Task: estimate the MACE-MPA-0 (machine-learned potential) result for tetragonal GdTi2Ir2 [I4/mmm].
Answer: bulk modulus 135 GPa